TaCuSi (space group P6₃/mmc) / PBEsol (remark: without LO-TO splitting) / top zone-centre optical mode 455 cm-1